HfTiSe2Te2 (space group Pm) was studied in r2SCAN+rVV10, where its density of electronic states g(E) within roughly 0.2 eV on either side of the Fermi level equals 0.280 states/eV per atom.